Computed values

Task: estimate the r²SCAN+rVV10 with HSE06 band edges result for interstitial Pd in Ge4SeS3 [P-1] (an ordered alloy) (remark: a lower state may be missing; a further charge may be stable).
Answer: lowest stable charge 0.00 e

Task: estimate the rev-vdW-DF2 result for cyclo[CCH(O)CH2CH2CCHCH2CH2] adsorbed on Ir(100) (remark: this method missed its lab check; some starts fell apart, so it may be short-lived).
Answer: formation energy (against H2O(g), CH4(g) and H2(g)) 5.92 eV

Task: estimate the r²SCAN result for a Ga atom (bonded to 4 O; 3.11 Å from the defect) at interstitial H (charge +1; as a hydroxyl; nearest metals Ga at 2.4 Å, In at 2.6 Å, In at 2.7 Å, In at 2.9 Å and Ga at 3.1 Å) in amorphous indium-gallium oxide (1:2 In:Ga) (remark: not checked against measurements; a learned potential made the glass; without the cell's charged background, about 0.2 eV higher per unit of positive charge; with the core hole its sign may differ).
Answer: initial-state Ga 1s binding-energy shift (relative to its element's mean in the defect-free film) -0.21 eV and initial-state Ga 1s binding-energy shift (relative to the same atom without the defect) -0.03 eV

Q: What does r²SCAN+rVV10 give for the reaction HBr(g) → HBr(surface, split or whole) on otherwise bare Y$_{2}$O$_{3}$(111) slab in the bixbyite structure carrying 4.6 adsorbed HBr per nm² (surface area of 1.94 nm² per cell) (remark: not checked against measurements; a rebuilt layer, which a real surface needn't reach)?
A: The mean reaction energy (from zero up to this coverage) is -2.69 eV and the mean reaction energy (from 3.1 per nm² up to this coverage) is -2.11 eV.